Computed values

| crystal | case | theory | remark | result |
|---|---|---|---|---|
| substitutional molybdenum on an tantalum site in a-Ta50C25N25 | averaged over the different sites | RPBE on r2SCAN geometries | not checked against measurements; a learned potential made the glass | substitution energy (against bulk Mo and bulk Ta) 0.89 eV |
| Ge in place of one Si atom 4.2 Å below the Ru/Si-terminated CsCl-type RuSi(110) surface | - | RPBE on rescaled rev-vdW-DF2 geometries | the same calculation in rev-vdW-DF2 missed its lab check on pure metals | substitution energy (Ge taken from solid Ge, Si returned to solid Si) 0.98 eV |
| Ga in place of one Co atom 4.3 Å below the Co/Si-terminated CoSi(100) surface | - | rev-vdW-DF2 | this method missed its lab check on pure metals; the clean slab may be magnetic | substitution energy (Ga taken from gaseous GaH3 minus 3/2 H2, Co returned to ferromagnetic solid Co) 1.03 eV |
| As_Sc in ScSi(010) (Sc termination, depth 2.6 Å) | axes c < a < b | rev-vdW-DF2 | this method missed its lab check on pure metals | substitution energy (As taken from gaseous AsH3 minus 3/2 H2, Sc returned to solid Sc) 1.91 eV; segregation energy (from the like site 4.8 Å deep, negative if this site is favored) -0.18 eV |
| (110) face of copper with one titanium atom incorporated substitutionally in its first atomic layer | - | BEEF-vdW on rescaled rev-vdW-DF2 geometries | the same calculation in rev-vdW-DF2 missed its lab check on pure metals | substitution energy (Ti taken from solid Ti, Cu returned to solid Cu) 0.83 eV; segregation energy (from the like site 3.7 Å deep, negative if this site is favored) 0.53 eV |
| one Ru atom filling a monovacancy 4.3 Å beneath the Rh(111) surface | - | BEEF-vdW on rescaled rev-vdW-DF2 geometries | the same calculation in rev-vdW-DF2 missed its lab check on pure metals | substitution energy (Ru taken from solid Ru, Rh returned to solid Rh) 0.03 eV |
| substitutional Ta on one Al site 2.3 Å below the Al-terminated θ-CuAl2(001) surface | - | rev-vdW-DF2 | this method missed its lab check on pure metals | substitution energy (Ta taken from solid Ta, Al returned to solid Al) 0.69 eV; segregation energy (from the like site 4.7 Å deep, negative if this site is favored) 0.22 eV |
| one Sc atom filling a monovacancy 2.1 Å beneath the Ru(0001) surface | - | r2SCAN+rVV10 on rescaled rev-vdW-DF2 geometries | the same calculation in rev-vdW-DF2 missed its lab check on pure metals | substitution energy (Sc taken from solid Sc, Ru returned to solid Ru) -0.64 eV; segregation energy (from the like site 4.2 Å deep, negative if this site is favored) -0.46 eV |
| Ta in place of one Si atom 3.1 Å below the Si-terminated C54-TiSi2(111) surface | axes a < b < c | r2SCAN+rVV10 on rescaled rev-vdW-DF2 geometries | the same calculation in rev-vdW-DF2 missed its lab check on pure metals; the clean surface is partly reconstructed | substitution energy (Ta taken from solid Ta, Si returned to solid Si) 0.92 eV; segregation energy (from the like site 4.4 Å deep, negative if this site is favored) -0.61 eV |
| Si-terminated (112) slab of tetragonal WSi2 with N substituted at one Si site 4.4 Å below the surface | N displaced from the lattice site after relaxation | rev-vdW-DF2 | this method missed its lab check on pure metals | substitution energy (N taken from gaseous NH3 minus 3/2 H2, Si returned to solid Si) 3.92 eV |
| (110) face of tungsten with one ruthenium atom incorporated substitutionally in its first atomic layer | - | RPBE on rescaled rev-vdW-DF2 geometries | the same calculation in rev-vdW-DF2 missed its lab check on pure metals | substitution energy (Ru taken from solid Ru, W returned to solid W) -0.17 eV; segregation energy (from the like site 4.4 Å deep, negative if this site is favored) -0.93 eV |
| substitutional As at the Al site 4.1 Å below the Al/Co-terminated CoAl(110) surface | - | BEEF-vdW on rescaled rev-vdW-DF2 geometries | the same calculation in rev-vdW-DF2 missed its lab check on pure metals | substitution energy (As taken from gaseous AsH3 minus 3/2 H2, Al returned to solid Al) 0.74 eV |
| substitutional rhodium on an tantalum site in a-Cu50Ta50 | averaged over the different sites | RPBE on r2SCAN geometries | not checked against measurements; a learned potential made the glass; only 2 sites gave a value | substitution energy (against bulk Rh and bulk Ta) -0.78 eV |
| O in place of one Al atom 2.7 Å below the Al-terminated γ-TiAl(110) surface | indices of the four-atom cell, O relaxes off the site | RPBE on rescaled rev-vdW-DF2 geometries | the same calculation in rev-vdW-DF2 missed its lab check on pure metals | substitution energy (O taken from gaseous H2O minus H2, Al returned to solid Al) 0.71 eV; segregation energy (from the like site 5.5 Å deep, negative if this site is favored) -0.14 eV |
| one Ru atom filling a single Zr vacancy 1.1 Å beneath the Si-terminated (021) facet of ZrSi2 | axes c < a < b | rev-vdW-DF2 | this method missed its lab check on pure metals | substitution energy (Ru taken from solid Ru, Zr returned to solid Zr) 1.29 eV; segregation energy (from the like site 4.6 Å deep, negative if this site is favored) -1.40 eV |
| stepped Mo(321) with one Mo atom at a depth of 4.0 Å replaced by B | - | RPBE on rescaled rev-vdW-DF2 geometries | the same calculation in rev-vdW-DF2 missed its lab check on pure metals | substitution energy (B taken from gaseous BH3 minus 3/2 H2, Mo returned to solid Mo) 1.14 eV |
| Mn in place of one Ir atom 1.8 Å below the Ir(100) surface | - | rev-vdW-DF2 | this method missed its lab check on pure metals; the real surface reconstructs, unlike this one | substitution energy (Mn taken from a free Mn atom, Ir returned to solid Ir) -4.62 eV; segregation energy (from the like site 3.8 Å deep, negative if this site is favored) -0.24 eV |
| substitutional S at the Mo site 1.1 Å below the Si-terminated (112) surface of tetragonal MoSi2 | S displaced from the lattice site after relaxation | rev-vdW-DF2 | this method missed its lab check on pure metals; metastable, as the impurity lies lower away from the site | substitution energy (S taken from gaseous H2S minus H2, Mo returned to solid Mo) 1.95 eV; segregation energy (from the like site 5.0 Å deep, negative if this site is favored) -2.50 eV |
| S_Si in TaSi2(10-12) (Si termination, depth 4.2 Å) | - | RPBE on rescaled rev-vdW-DF2 geometries | the same calculation in rev-vdW-DF2 missed its lab check on pure metals | substitution energy (S taken from gaseous H2S minus H2, Si returned to solid Si) 1.24 eV |
| Cu_Al in Al3Ta(110) (Al termination, depth 4.0 Å) | - | r2SCAN+rVV10 on rescaled rev-vdW-DF2 geometries | the same calculation in rev-vdW-DF2 missed its lab check on pure metals | substitution energy (Cu taken from solid Cu, Al returned to solid Al) 0.78 eV |
| substitutional silicon on an titanium site in a-Ti42C17N41 | averaged over the different sites | RPBE on r2SCAN geometries | not checked against measurements; a learned potential made the glass | substitution energy (against bulk Si and bulk Ti) 2.25 eV |
| single F_Al defect in the first atomic layer of RhAl(110) (Al/Rh termination) | F displaced from the lattice site after relaxation | RPBE on rescaled rev-vdW-DF2 geometries | the same calculation in rev-vdW-DF2 missed its lab check on pure metals; metastable, as the impurity lies over 1 eV lower away from the site | substitution energy (F taken from gaseous HF minus ½ H2, Al returned to solid Al) 2.81 eV; segregation energy (from the like site 4.3 Å deep, negative if this site is favored) -2.38 eV |
| Ir on Ta's site in amorphous Ta75Si25 | mean over sites | RPBE on r2SCAN geometries | not checked against measurements; a learned potential made the glass | substitution energy (against bulk Ir and bulk Ta) -1.10 eV |
| Zn on Ti's site in amorphous TiN | mean over sites | r2SCAN | not checked against measurements; a learned potential made the glass | substitution energy (against bulk Zn and bulk Ti) 3.09 eV |
| substitutional B at the Al site 2.5 Å below the Al/Sc-terminated Al3Sc(111) surface | - | BEEF-vdW on rescaled rev-vdW-DF2 geometries | the same calculation in rev-vdW-DF2 missed its lab check on pure metals | substitution energy (B taken from gaseous BH3 minus 3/2 H2, Al returned to solid Al) 1.09 eV; segregation energy (from the like site 4.9 Å deep, negative if this site is favored) -0.13 eV |
| Ta in place of one Al atom 4.2 Å below the Al/Ni-terminated NiAl(110) surface | - | RPBE on rescaled rev-vdW-DF2 geometries | the same calculation in rev-vdW-DF2 missed its lab check on pure metals | substitution energy (Ta taken from solid Ta, Al returned to solid Al) 1.28 eV |
| C substituting for one Si atom at a depth of 1.4 Å in Si-terminated RhSi(011) (MnP structure) | axis convention b < a < c, C relaxes away from the substitutional site | r2SCAN+rVV10 on rescaled rev-vdW-DF2 geometries | the same calculation in rev-vdW-DF2 missed its lab check on pure metals | substitution energy (C taken from gaseous CH4 minus 2 H2, Si returned to solid Si) 4.89 eV; segregation energy (from the like site 4.2 Å deep, negative if this site is favored) -0.39 eV |
| Al/Ir-terminated IrAl(110) with one Ir atom 4.4 Å below the surface replaced by Ta | - | BEEF-vdW on rescaled rev-vdW-DF2 geometries | the same calculation in rev-vdW-DF2 missed its lab check on pure metals | substitution energy (Ta taken from solid Ta, Ir returned to solid Ir) 2.91 eV |
| (110) face of tantalum with one nickel atom incorporated substitutionally in its first atomic layer | - | BEEF-vdW on rescaled rev-vdW-DF2 geometries | the same calculation in rev-vdW-DF2 missed its lab check on pure metals | substitution energy (Ni taken from ferromagnetic solid Ni, Ta returned to solid Ta) -0.46 eV; segregation energy (from the like site 4.6 Å deep, negative if this site is favored) -0.50 eV |
| substitutional Sb at the Ni site 4.0 Å below the Ni/Si-terminated NiSi(111) surface | unit cell with b < a < c | rev-vdW-DF2 | this method missed its lab check on pure metals; metastable, as a structure with a displaced host atom lies over 1 eV lower | substitution energy (Sb taken from gaseous SbH3 minus 3/2 H2, Ni returned to ferromagnetic solid Ni) 2.84 eV |
| C_Si in NiSi2(111) (Si termination, depth 3.0 Å) | C displaced from the lattice site after relaxation | r2SCAN+rVV10 on rescaled rev-vdW-DF2 geometries | the same calculation in rev-vdW-DF2 missed its lab check on pure metals; a whole plane shifted sideways, so it may depend on the slab's size | substitution energy (C taken from gaseous CH4 minus 2 H2, Si returned to solid Si) 5.27 eV |
| Ti in place of one Al atom in the top plane of the Al-terminated Al3Ti(110) surface | - | r2SCAN+rVV10 on rescaled rev-vdW-DF2 geometries | the same calculation in rev-vdW-DF2 missed its lab check on pure metals | substitution energy (Ti taken from solid Ti, Al returned to solid Al) 1.22 eV; segregation energy (from the like site 5.4 Å deep, negative if this site is favored) 0.38 eV |